Calculated properties

When SrPb2O2Br2 (C2/m) is calculated with r2SCAN+rVV10, the mean distance d_avg of the 2 nearest atoms from the Br site is 3.016 Å.
When Sn2OBr2 (C2/m) is calculated with r2SCAN+rVV10, the mean distance d_avg of the 2 nearest atoms from the Br site is 2.940 Å.
When Se₂Br (C2/m) is calculated with r2SCAN+D3(BJ), the mean distance d_avg of the 2 nearest atoms from the Br site is 2.726 Å.